Simulation summary

Q: What does GW (G0W0@r²SCAN) give for an isolated sheet of ordered CrSeCl0.5I0.5 in Pmm2 (layer number N = 1)?
A: The calculated band gap is 1.9 eV.

Task: estimate the DFT-HSE06 result for Ga4AsPSb2 in P-1.
Answer: calculated band gap 0.0 eV

Q: What does DFT-r2SCAN give for S2 Se2 Sn3 in P-1?
A: The calculated band gap is 0.0 eV.

Task: estimate the DFT-HSE06 result for the (11-20) facet of Bi1 Sb1 Sn1 Zn1 in R3m (6.8-Å-thick slab).
Answer: calculated band gap 0.0 eV